Compound, Space group, System, Method, Result
tetragonal TaVRh₂ intermetallic, "P4/mmm, no. 123", -, PET-OMat-S (machine-learned potential), cell volume per atom 14.8 Å³ per atom
orthorhombic TiNbCo₄ intermetallic, "Pmma, no. 51", "+2.4% biaxial strain in the (010) plane, other dimensions held", PBEsol, mean NN distance 2.485 Å; shortest Nb–neighbor distance in the first coordination shell 2.759 Å; longest Nb bond length in the first coordination shell 2.946 Å